DFT results

Task: estimate the DFT (r2SCAN) result for CuSi2W (space group C2/m, #12).
Answer: formation energy -0.20 eV/atom